We ran HSE06+D3(BJ) on rock-salt CsI(001) (film thickness 15.6 Å) and found that its ionization energy is 6.13 eV. In the lab, CsI (Pm-3m) shows an ionisation energy of 6.45 eV (photoelectric threshold).
When a sheet of InGaSSe (P3m1) (2 layers) is calculated with PBE+D3(BJ) (remark: doubtful), the ionization energy is 6.15 eV.